| Formula | Symmetry | System | Functional | Result |
|---|---|---|---|---|
| orthorhombic tin(II) sulfide | Pnma, No. 62 | molybdenum replacing tin (Mo<sub>Sn</sub>), 1 in 16 | DFT (r2SCAN) | lattice constant a 11.63 Å; lattice constant b 3.978 Å; lattice constant c 4.355 Å; mean distance from the doped site to its 3 nearest neighbours 2.512 Å; change in volume per atom -1.809 % |
| 3C-carborundum | F-43m, No. 216 | rhenium replacing silicon (Re<sub>Si</sub>), 1 in 27 | DFT (r2SCAN) | lattice constant a 4.372 Å; mean distance from the doped site to its 4 nearest neighbours 1.994 Å; change in volume per atom 1.095 % |